First-principles data

According to r²SCAN, a neutral vacant S site (VS) in triclinic LiNaAs2S4 (P1, no. 1) has a vacancy-induced change in total magnetic moment of 0.00 μB.
According to r²SCAN, a neutral vacant O site (VO) in monoclinic magnesium zirconate (MgZrO3) (P2_1/c, no. 14) has a vacancy-induced change in total magnetic moment of 0.00 μB.
According to r²SCAN+rVV10, a neutral Ga vacancy in Ga4GeSb2Te (I-42m) has a vacancy-induced change in total magnetic moment of 0.00 μB.
At the r²SCAN+rVV10 level, a neutral vacant Mg site (VMg) in cubic HgMg3Te4 (P-43m, no. 215) shows a vacancy-induced change in total magnetic moment of 0.00 μB.
At the r²SCAN level, a neutral vacant O site (VO) in magnesium metagermanate ilmenite shows a vacancy-induced change in total magnetic moment of 0.00 μB.
According to HSE06, a neutral O vacancy in LiNbO3-type ZnTiO3 (R3c) has a vacancy-induced change in total magnetic moment of 0.00 μB.
According to r²SCAN, a neutral Zn vacancy in AgZnInSe3 (Cm) has a vacancy-induced change in total magnetic moment of 0.07 μB.
According to r²SCAN+rVV10, a neutral vacant Tl site (VTl) in tetragonal thallium gallium telluride (TlGaTe2) (I4/mcm, no. 140) has a vacancy-induced change in total magnetic moment of 0.00 μB.
At the r²SCAN level, a neutral vacant Pt site (VPt) in hexagonal Pt3La4Te (P6_3/mmc, no. 194) shows a vacancy-induced change in total magnetic moment of 0.00 μB.
At the r²SCAN+rVV10 level, a neutral vacant Te site (VTe) in monoclinic Sc5AsTe5 (C2/m, no. 12) shows a vacancy-induced change in total magnetic moment of 1.3 μB.
According to r²SCAN+rVV10, a neutral vacant Te site (VTe) in defect chalcopyrite zinc indium telluride has a vacancy-induced change in total magnetic moment of 0.00 μB.
According to r²SCAN+rVV10, a neutral S vacancy in CdIn2S4 (Fd-3m) has a vacancy-induced change in total magnetic moment of 0.00 μB.
At the r²SCAN level, a neutral O vacancy in zircon-type ScAsO4 (I41/amd) shows a vacancy-induced change in total magnetic moment of 0.00 μB.
According to r²SCAN, a neutral Ga vacancy in Pt9Ga3B4 (P-62c) has a vacancy-induced change in total magnetic moment of 0.00 μB.
At the r²SCAN+rVV10 level, a neutral La vacancy in La4Se7S (P1) shows a vacancy-induced change in total magnetic moment of 0.00 μB.
According to r²SCAN, a neutral Pd vacancy in Gd3Pd2In3 (P-62m) has a vacancy-induced change in total magnetic moment of 0.00 μB.
At the r²SCAN level, a neutral Pt vacancy in NaPt4S8 (R-3m) shows a vacancy-induced change in total magnetic moment of 0.00 μB.
According to r²SCAN, a neutral vacant O site (VO) in cubic Nb8Sr5O24 (Pm-3m, no. 221) has a vacancy-induced change in total magnetic moment of 0.50 μB.
According to r²SCAN, a neutral vacant Ag site (VAg) in orthorhombic Ag2GeSeS2 (Cmc2_1, no. 36) has a vacancy-induced change in total magnetic moment of 0.00 μB.
At the r²SCAN level, a neutral Ga vacancy in Sm2GaTe (R-3m) (remark: 4f moments left out) shows a vacancy-induced change in total magnetic moment of 0.00 μB.
At the r²SCAN+rVV10 level, a neutral vacant Te site (VTe) in trigonal AgTmTe2 (P3m1, no. 156) (remark: 4f moments left out) shows a vacancy-induced change in total magnetic moment of 0.00 μB.
According to r²SCAN+U, a neutral vacant O site (VO) in triclinic Li3Mn2P4O14 (P1, no. 1) has a vacancy-induced change in total magnetic moment of 0.00 μB.
At the r²SCAN level, a neutral vacant Sb site (VSb) in cubic Pd8Er3Sb4 (Fm-3m, no. 225) (remark: 4f moments left out) shows a vacancy-induced change in total magnetic moment of 0.00 μB.
At the r²SCAN level, a neutral vacant Ga site (VGa) in tetragonal Ga16Pt3Nd4 (P4/mmm, no. 123) (remark: 4f moments left out) shows a vacancy-induced change in total magnetic moment of 0.00 μB.
According to r²SCAN, a neutral vacant In site (VIn) in tetragonal InMg2AgTe4 (I-42m, no. 121) has a vacancy-induced change in total magnetic moment of 1 μB.
According to r²SCAN, a neutral vacant Zn site (VZn) in monoclinic InZnAgTe3 (Cm, no. 8) has a vacancy-induced change in total magnetic moment of 0.00 μB.
According to r²SCAN, a neutral vacant Cr site (VCr) in tetragonal nickel chromite (NiCr2O4) (I4_1md, no. 109) has a vacancy-induced change in total magnetic moment of 2 μB.
At the r²SCAN level, a neutral vacant Ga site (VGa) in orthorhombic Ga3Pt2Ba (Cmcm, no. 63) shows a vacancy-induced change in total magnetic moment of 0.00 μB.
At the r²SCAN level, a neutral vacant Hg site (VHg) in tetragonal Hg2CuBS4 (I-4, no. 82) shows a vacancy-induced change in total magnetic moment of 0.01 μB.
At the r²SCAN+rVV10 level, a neutral vacant Zn site (VZn) in orthorhombic ZnCaO2 (Pnma, no. 62) shows a vacancy-induced change in total magnetic moment of 1.5 μB.
At the r²SCAN level, a neutral vacant Ir site (VIr) in orthorhombic Ir2Mo (Pnma, no. 62) shows a vacancy-induced change in total magnetic moment of 0.00 μB.
According to r²SCAN, a neutral vacant Cd site (VCd) in tetragonal GaCd2CuSe4 (I-42m, no. 121) has a vacancy-induced change in total magnetic moment of 0.65 μB.